magnesium nickel oxide Mg31NiO32 (Pm-3m, cubic) / r²SCAN+U / rms displacement along one axis at 298 K (Mg): 0.062 Å / rms displacement along one axis at 298 K (Ni): 0.058 Å / rms displacement along one axis at 298 K (O): 0.062 Å
Hf5Ge4 (Pnma), at 600 K / r²SCAN (remark: metallic, and in good metals electrons carry most of the heat; the lattice part leaves out scattering by electrons, so may be too high) / lattice thermal conductivity (a): 1.9 W/(m K) / lattice thermal conductivity (b): 1.8 W/(m K) / lattice thermal conductivity (c): 1.7 W/(m K)
copper scandium gallium oxide Cu2ScGaO4 (P-3m1, trigonal), temperature: 300 K / r²SCAN / lattice thermal conductivity within one 100 nm grain (a): 8.5 W/(m K) / lattice thermal conductivity within one 100 nm grain (b): 8.5 W/(m K) / lattice thermal conductivity within one 100 nm grain (c): 13 W/(m K)
AuAsSe (Pca21, orthorhombic) / r²SCAN+rVV10 / isochoric specific heat at 298 K: 0.203 J/(g K)
rippite (NbKSi2O7) / r²SCAN / powder d: 3.67 pm/V / largest d with pump and harmonic polarised alike: 6.25 pm/V / Miller ratio: 0.455 pm/V
C12H12F4O8Zn (P-1, triclinic), electron carriers / HSE06 + spin-orbit coupling / Seebeck coefficient at 900 K (doping 1e+18 per cm³): -721 μV/K / Seebeck coefficient at 900 K (doping 1e+19 per cm³): -522 μV/K / Seebeck coefficient at 900 K (doping 1e+20 per cm³): -322 μV/K / Seebeck coefficient at 900 K (doping 1e+21 per cm³): -111 μV/K
BaSrMgAs2 (Cmc21) / r²SCAN and r²SCAN+rVV10 / refractive indices for light polarised (along a): 2.791 / refractive indices for light polarised (along b): 2.773 / refractive indices for light polarised (along c): 2.789
manganese chromium selenide MnCr2Se4 (C2/m, monoclinic), temperature: 600 K / r²SCAN / median free path (heat carriers): 9.1 nm / median speed (heat carriers): 2.3 km/s / median lifetime (heat carriers): 4.1 ps
ordered Sr0.5Ca0.5Te (P4/mmm, tetragonal) / r²SCAN+rVV10 / highest phonon frequency: 195 cm-1 / highest longitudinal phonon frequency at gamma: 194 cm-1 / mean phonon frequency: 110 cm-1 / Debye temperature of the mean phonon frequency: 210 K / widest phonon gap: 0 cm-1 / zero point energy: 20.4 meV/atom
calcium palladium telluride CaPdTe (P63/mmc, hexagonal), free holes / HSE06 + spin-orbit coupling / Seebeck coefficient at 900 K (doping 1e+18 per cm³): 81 μV/K / Seebeck coefficient at 900 K (doping 1e+19 per cm³): 187 μV/K / Seebeck coefficient at 900 K (doping 1e+20 per cm³): 129 μV/K
magnesium copper phosphide MgCuP (Pnma, orthorhombic) / r²SCAN / rms displacement at 298 K (P, a): 0.077 Å / rms displacement at 298 K (P, b): 0.077 Å / rms displacement at 298 K (P, c): 0.078 Å
copper hafnium telluride Cu4HfTe4 (I-42m, tetragonal), free holes / r²SCAN + spin-orbit coupling (remark: The undoped crystal's own electrons and holes change the coefficient by 10 μV/K or more up to 10¹⁸ per cm³ at 900 K, and the second set's often at heavier doping and lower temperature too. Those values hang on the gap, and on giving electrons and holes the same relaxation time. r2SCAN usually makes a gap too narrow. HSE06 gives these bands a gap of 1.88 eV) / Seebeck coefficient at 900 K (doping 1e+18 per cm³): 718 μV/K / Seebeck coefficient at 900 K (doping 1e+19 per cm³): 531 μV/K / Seebeck coefficient at 900 K (doping 1e+20 per cm³): 338 μV/K / Seebeck coefficient at 900 K (doping 1e+21 per cm³): 167 μV/K